| formula | space group | system | method | remark | result |
|---|---|---|---|---|---|
| IrPtGe2 | P21/m, No. 11 | neutral Pt monovacancy, 32-atom cell | r2SCAN+SOC | - | density of states within about 0.4 eV of the Fermi energy 0.224 states/eV per atom |
| Ta3CN2 | P-6m2, No. 187 | - | AM05 | - | density of states within about 0.4 eV of the Fermi energy 0.380 states/eV per atom |
| Mg3Y3AgCuZn | P3, No. 143 | Zn-site Sn, 1 in 6 | BEEF-vdW | - | density of states within about 0.4 eV of the Fermi energy 0.828 states/eV per atom |
| NiAs-type AlP | P63/mmc, No. 194 | - | PBEsol+D3(BJ) | - | density of states within about 0.4 eV of the Fermi energy 0.186 states/eV per atom |
| HfNbPtS6 | P3m1, No. 156 | neutral Pt-on-Nb antisite defect, 36-atom cell | r2SCAN+D3(BJ) | - | density of states within about 0.4 eV of the Fermi energy 0.217 states/eV per atom |
| EuCd2Sb2 | P-3m1, No. 164 | - | PBEsol | doubtful | density of states within about 0.4 eV of the Fermi energy 1.169 states/eV per atom |
| BaAgSn | P213, No. 198 | - | PBEsol | - | density of states within about 0.4 eV of the Fermi energy 0.572 states/eV per atom; modulus of rigidity (Hill average) 9.70 GPa; Young's modulus (Voigt–Reuss–Hill average) 27.01 GPa; stiffness matrix element C11 48.57 GPa; stiffness matrix element C12 38.06 GPa; stiffness matrix element C44 14.62 GPa |
| Y4PdS2 | Cmcm, No. 63 | neutral Pd monovacancy, 28-atom cell | r2SCAN+SOC | - | density of states within about 0.4 eV of the Fermi energy 0.681 states/eV per atom |
| WSiC2 | R3m | Ge substituting for C (site 3 of 8), 3.12% Ge | optB88-vdW | doubtful: the cells may differ in a second way, such as a distortion that only some of them made, so their differences needn't come from the stated change | density of states within about 0.4 eV of the Fermi energy 0.283 states/eV per atom |
| Pt2AuCu2Pd3 | C2/m | - | LDA | - | density of states within about 0.4 eV of the Fermi energy 0.944 states/eV per atom |
| NbRh | Pmma, No. 51 | - | HSE12s+SOC | - | density of states within about 0.4 eV of the Fermi energy 0.759 states/eV per atom |
| MgLaNi2P2 | P-3m1, No. 164 | Mg-site Al, 1 in 4 | r2SCAN | - | density of states within about 0.4 eV of the Fermi energy 0.394 states/eV per atom |
| La2Pt4Al3Sn | P-4m2, No. 115 | Al-site Zn (4-fold site), 16.7% Zn | LDA | - | density of states within about 0.4 eV of the Fermi energy 0.585 states/eV per atom |
| Sr2CuO3 | Immm | - | PBEsol | - | density of states within about 0.4 eV of the Fermi energy 0.135 states/eV per atom; modulus of rigidity (Hill average) 59.59 GPa; Young's modulus (Voigt–Reuss–Hill average) 150.9 GPa; polycrystalline Poisson's ratio ν (Hill average) 0.266; polycrystalline longitudinal sound velocity 5.780 km s⁻¹; aggregate shear-wave velocity VS 3.263 km s⁻¹ |
| Ti2MoAu | Fm-3m | neutral Au-on-Ti antisite, 32-atom cell | PBEsol | - | density of states within about 0.4 eV of the Fermi energy 0.786 states/eV per atom |
| Y6RhZn5 | C2/m, No. 12 | Zn-site Au (next to 8 Y and 6 Zn), 1 in 15 | PBEsol | - | density of states within about 0.4 eV of the Fermi energy 0.677 states/eV per atom |
| ScFeCo2Sb2 | Pmn21 | Rh substituting for Co (next to 1 Fe, 4 Sb and 3 Sc), 1 in 8 | r2SCAN | - | density of states within about 0.4 eV of the Fermi energy 0.478 states/eV per atom; spin polarisation in the vicinity of the Fermi level 34.05 %; M_tot per cell 12.12 Bohr magnetons; highest spin moment of any atom 3.132 Bohr magnetons |
| CaPd7 | Fm-3m | Au substituting for Pd (next to 12 Pd), 1 in 28 | BLYP | - | density of states within about 0.4 eV of the Fermi energy 1.135 states/eV per atom |
| ZrNiCuAl | F-43m, No. 216 | Cu-site Au, 1 in 8 | r2SCAN | - | density of states within about 0.4 eV of the Fermi energy 0.451 states/eV per atom |
| Ba5V5O14 | P-3m1 | C substituting for O (2-fold site), 1 in 14 | r2SCAN+D3(BJ)-ATM | doubtful: the average over energy may be far from the value at the Fermi level itself, and can even change the other way | density of states within about 0.4 eV of the Fermi energy 0.214 states/eV per atom; spin polarisation in the vicinity of the Fermi level 90.19 % |
| GaAlBi2 | R3m, No. 160 | neutral Ga monovacancy, 28-atom cell | WC | - | density of states within about 0.4 eV of the Fermi energy 0.325 states/eV per atom |
| La2CuIn7 | P4mm, No. 99 | Cu-site Ag, 1 in 4 | SG4 | - | density of states within about 0.4 eV of the Fermi energy 0.428 states/eV per atom |
| Ba2YFe3O8 | P4/mmm, No. 123 | O-site F (site 3 of 3), 12.5% F | HSE06 | not the ground state | density of states within about 0.4 eV of the Fermi energy 0.004 states/eV per atom; M_tot per cell 14 Bohr magnetons; highest spin moment of any atom 4.149 Bohr magnetons |
| CaMg6Y2 | P-31m, No. 162 | neutral interstitial Mg, 54-atom cell | HSE06 | - | density of states within about 0.4 eV of the Fermi energy 0.666 states/eV per atom |
| ScZrCoZn | F-43m, No. 216 | - | HSE06 | - | density of states within about 0.4 eV of the Fermi energy 0.445 states/eV per atom; modulus of rigidity (Hill average) 56.62 GPa; Young's modulus (Voigt–Reuss–Hill average) 147.0 GPa; stiffness matrix element C11 194.8 GPa; stiffness matrix element C12 84.96 GPa; stiffness matrix element C44 57.76 GPa |
| CsCl-type RhIn | - | Rh-site Ta, 1 in 16 | WC | - | density of states within about 0.4 eV of the Fermi energy 0.543 states/eV per atom |
| Hf5AlSn2 | C2/c | neutral Sn vacancy, 32-atom cell | r2SCAN | - | density of states within about 0.4 eV of the Fermi energy 0.818 states/eV per atom |
| Co2PtNi9 | P4/mmm, No. 123 | - | LDA | - | density of states within about 0.4 eV of the Fermi energy 1.427 states/eV per atom; spin polarisation in the vicinity of the Fermi level -59.68 %; highest spin moment of any atom 1.715 Bohr magnetons |
| NbWMo2Te8 | Pm, No. 6 | Te-site Sb (site 7 of 8), 1 in 32 | MS1 | - | density of states within about 0.4 eV of the Fermi energy 0.344 states/eV per atom |
| MgRh2Ni | I-4m2, No. 119 | neutral interstitial N atom, 32-atom cell | SOGGA | doubtful: the average over energy may be far from the value at the Fermi level itself, and can even change the other way | density of states within about 0.4 eV of the Fermi energy 1.091 states/eV per atom |
| CuGeAsTe | R3m, No. 160 | neutral interstitial As, 28-atom cell | PBEsol+D3(BJ) | - | density of states within about 0.4 eV of the Fermi energy 0.383 states/eV per atom |
| HfZr2N3 | P-6m2, No. 187 | - | HSE06 | - | density of states within about 0.4 eV of the Fermi energy 0.190 states/eV per atom |